When Ga4N2PAs [R3m] is calculated with r2SCAN, the D(E) averaged from about 0.2 eV below to about 0.2 eV above EF is 0.061 states/eV per atom.
When Ni₃Ta [Pm3̄n] is calculated with PET-OMat-S (machine-learned potential), the enthalpy of formation is -0.3 eV atom⁻¹.